Calculated properties

When trigonal Cu5AgCl6 [P3m1, #156] (under uniaxial strain of -0.75% in the [11-20] direction) is calculated with LDA, the mean transverse strain is 0.299 %.

We ran LDA on trigonal Co7Ge2Si2 [P3m1, #156] ((10-10) biaxial strain, ε_∥ = +2%, ε_⊥ = 0) (remark: doubtful) and found that its energy relative to the unstrained cell is 12.86 meV/atom.

When tetragonal SRO [I4/mcm, #140] (under uniaxial strain of +2% in the [001] direction) is calculated with PET-OMat-S (machine-learned potential), the energy relative to the unstrained cell is 2.673 meV/atom and the uniaxial stress, positive in tension is 3.351 GPa.

We ran PBEsol on tetragonal ZrHfGe2O8 [P-4m2, #115] (lattice parameters set to HfZrTi2O8 values) (remark: without LO-TO splitting) and found that its highest zone-center phonon frequency is 693 cm⁻¹.

When cubic Co3Mn4LiO12 [Im-3, #204] is calculated with PBE+U, the net magnetic moment is 1.00 μB per atom.

When monoclinic ReWS4 [P21/m, #11] (external pressure of 3 GPa) is calculated with LDA, the density of states within about 0.4 eV of the Fermi level is 0.335 states/eV per atom.

We ran PET-OMat-S (machine-learned potential) on cubic CoMoSi [F-43m, #216] and found that its formation energy is -0.20 eV per atom.

When rock-salt LiBr [Fm-3m] is calculated with PBEsol, the static dielectric constant is 12.4. Experimentally, it has a static permittivity of 13.295 (300 K).